{"compound": "chlorine adatom on the clean TiN (100) surface", "system": "coverage 0.86 per nm²", "method": "vdW-DF2", "shortest interfacial Cl-Ti bond, adsorbate Cl to substrate Ti [Å]": 2.38}
{"compound": "SiHCl3 adsorbed on the clean C54 TiSi2(001) surface", "system": "coverage 0.64 per nm², intact", "method": "r2SCAN+rVV10", "remark": "the thin slab distorts; the surface is metastable, as it has a lower form; at best metastable, as a reacted form is lower in r2SCAN+rVV10", "shortest interfacial Cl-Ti bond, adsorbate Cl to substrate Ti [Å]": 2.75, "largest change in d(Si–Cl) from the free to the adsorbed molecule [Å]": 0.042, "largest change in d(Si–H) from the free to the adsorbed molecule [Å]": -0.003}